Computed values

r2SCAN predicts that In diffusion along the Σ5(310)[001] STGB in fcc Cu (remark: this method missed its lab check) has a segregation energy relative to the most stable site in bulk Cu (negative = favourable) of -1.05 eV.